{"formula": "Al5N2P2As", "sg": "R3m", "case": "(11-20) surface, 7.1 Å film", "xc": "RPBE", "remark": "doubtful: it includes the strain energy of another functional's geometry", "E_surf [J/m2]": 0.24}
{"formula": "In2GaSb2As", "sg": "Cm", "case": "(010) surface, 9.0 Å film", "xc": "r²SCAN+D4", "remark": "doubtful: it includes the strain energy of another functional's geometry", "E_surf [J/m2]": 0.57}
{"formula": "PdNiGeSi", "sg": "#26", "case": "(010) surface plane, film thickness 18.2 Å", "xc": "PET-OMat-S (machine-learned potential)", "E_surf [J/m2]": 1.28}
{"formula": "HfTiVN3", "sg": "Imm2", "case": "(010) surface, 4.4 Å film", "xc": "optB88-vdW", "remark": "doubtful: it includes the strain energy of another functional's geometry", "E_surf [J/m2]": 1.60}
{"formula": "Ga₃PAsSb", "sg": "#156", "case": "(112̄0) surface plane, film thickness 6.2 Å", "xc": "GGA-PBE", "E_surf [J/m2]": 0.52}
{"formula": "CuPt-ordered GaP₀.₅As₀.₅", "sg": "#160", "case": "(112̄0) surface plane, film thickness 4.0 Å", "xc": "PBE+D3", "remark": "doubtful: it includes the strain energy of another functional's geometry", "E_surf [J/m2]": 0.67}
{"formula": "Si2GeN4", "sg": "P21/m", "case": "(010) surface, 7.5 Å film", "xc": "GGA-PBEsol", "remark": "doubtful: it includes the strain energy of another functional's geometry", "E_surf [J/m2]": 2.54}
{"formula": "Al₃P₂As", "sg": "#156", "case": "(112̄0) surface plane, film thickness 5.9 Å", "xc": "AM05", "remark": "doubtful: it includes the strain energy of another functional's geometry", "E_surf [J/m2]": 0.94}
{"formula": "chalcopyrite magnesium silicon nitride", "case": "(110) surface plane, film thickness 6.5 Å", "xc": "PET-OMat-S+D3(BJ) (machine-learned potential)", "E_surf [J/m2]": 2.51}
{"formula": "YPt₂Si₂", "sg": "#129", "case": "(100) surface plane, film thickness 8.4 Å", "xc": "GGA-PBEsol", "remark": "doubtful: it includes the strain energy of another functional's geometry", "E_surf [J/m2]": 1.52}
{"formula": "PtCu₅", "sg": "#65", "case": "(010) surface plane, film thickness 10.8 Å", "xc": "MEAM (force field)", "E_surf [J/m2]": 1.27}
{"formula": "ordered Si₁.₅Ge₀.₅C", "sg": "#9", "case": "(010) surface plane, film thickness 15.1 Å", "xc": "PBE+D3(BJ)", "remark": "doubtful: it includes the strain energy of another functional's geometry", "E_surf [J/m2]": 1.67}